Calculated properties

Mg2RhGe2 (magnesium rhodium germanide) in C2/m, #12 was studied in r2SCAN meta-GGA, where its Re ε_r at 633 nm wavelength equals -0.42 and its imaginary part of the dielectric constant at a wavelength of 633 nm equals 15. Co3Rh2 in Immm was studied in r2SCAN meta-GGA, where its Re ε_r at 633 nm wavelength equals -10 and its imaginary part of the dielectric constant at a wavelength of 633 nm equals 31. Within r2SCAN meta-GGA, YRh7 in Fm-3m is found to have a Re ε_r at 633 nm wavelength of -26 and an imaginary part of the dielectric constant at a wavelength of 633 nm of 23. Within r2SCAN meta-GGA, β-Mn-type Mo3Al2C is found to have a Re ε_r at 633 nm wavelength of -4.1 and an imaginary part of the dielectric constant at a wavelength of 633 nm of 21. Within r2SCAN meta-GGA, La4Au2N in I4/mmm is found to have a Re ε_r at 633 nm wavelength of -2.0 and an imaginary part of the dielectric constant at a wavelength of 633 nm of 18. intermetallic SrY3Pt8 in P3m1, #156 was studied in r2SCAN meta-GGA, where its Re ε_r at 633 nm wavelength equals -0.10 and its imaginary part of the dielectric constant at a wavelength of 633 nm equals 20. Sc3AuZn2 in P-3m1 was studied in r2SCAN meta-GGA, where its Re ε_r at 633 nm wavelength equals -0.02 and its imaginary part of the dielectric constant at a wavelength of 633 nm equals 13. intermetallic Y2Pd4ZnAl3 in P-4m2, #115 was studied in r2SCAN meta-GGA, where its Re ε_r at 633 nm wavelength equals -11 and its imaginary part of the dielectric constant at a wavelength of 633 nm equals 8.3. Zr3NiPt2Ga2Al in Amm2, #38 was studied in r2SCAN meta-GGA, where its Re ε_r at 633 nm wavelength equals 3.1 and its imaginary part of the dielectric constant at a wavelength of 633 nm equals 28. NbVZn4 in F-43m was studied in r2SCAN meta-GGA, where its Re ε_r at 633 nm wavelength equals 3.7 and its imaginary part of the dielectric constant at a wavelength of 633 nm equals 28. ordered LiMg1.5Cd0.5Au in P-4m2, #115 was studied in r2SCAN meta-GGA, where its Re ε_r at 633 nm wavelength equals -13 and its imaginary part of the dielectric constant at a wavelength of 633 nm equals 3.7. Within r2SCAN meta-GGA, intermetallic Ca2ScPd4Ga3 in P-4m2, #115 is found to have a Re ε_r at 633 nm wavelength of -7.6 and an imaginary part of the dielectric constant at a wavelength of 633 nm of 14.